Within SevenNet-l3i5+D3(BJ) (machine-learned potential), SrPtAs2O8 in C2/m is found to have a bulk elastic modulus of 65 GPa.
Within PBEsol, Sr<sub>2</sub>IrRuFe<sub>2</sub>Si<sub>4</sub> in #21 is found to have a theoretical density of 6.793 g/cm³, a mean NN distance of 2.495 Å, a unit cell dimension a of 5.772 Å, a unit cell dimension b of 10.17 Å, a c-axis lattice parameter of 5.771 Å and an average Si-site bond length (4 nearest neighbors) of 2.324 Å.